First-principles data

r2SCAN gives tetragonal CuGa2Ir2MnTi2 [No. 115] a formation energy of -0.6 eV/atom. PBEsol predicts that monoclinic ordered Ba0.2Ca0.8O [No. 12] (remark: doubtful) has an electron effective mass m* of 0.55 m0. PET-MAD-S 1.6 (machine-learned potential) gives tetragonal Hg2MgN4W [No. 121] (remark: without LO-TO splitting) a highest optical phonon frequency at Γ of 848 cm^-1. r2SCAN gives LaScCu2O2Te2 [P4mm] an electron effective mass m* of 0.87 m0.